Computed values

- Ni1 Pt1 (I4_1/amd, #141): LAK net magnetic moment 0.7 μB/atom; vs expt.: Ni1 Pt1 (disordered, Fm-3m): saturation moment per atom 0.25 μB (disordered, vibrating sample magnetometer)
- Al5 La3 Mn1 O14 (P321, #150): PBE+U net magnetic moment 0.1 μB/atom